At the r2SCAN with HSE06 band edges level, the Cu_i defect in Ta3N5 in Cmcm, No. 63 (remark: a lower state may be missing; less sure for a partly filled d or f shell) shows a (+3/+2) level relative to the valence band maximum of 0.33 eV, a (+3/+2) level's depth below the conduction band minimum of 1.94 eV, a (+2/+1) level relative to the valence band maximum of 0.57 eV and a (+2/+1) level's depth below the conduction band minimum of 1.70 eV.